{"compound": "4H-SiC", "system": "Ga_{C} defect, 4H polytype, hexagonal (h) C site, neutral, 1 unpaired electron, 1e20 defects/cm³", "method": "r²SCAN + T-matrix and Boltzmann transport", "remark": "this method missed its lab check; leaves out scattering by the defect's spin or reorientation; rough, as its electronic state depends on the k-points", "lattice thermal conductivity at 300 K (perpendicular to c) [W/(m K)]": 130, "lattice thermal conductivity at 300 K (along c) [W/(m K)]": 129}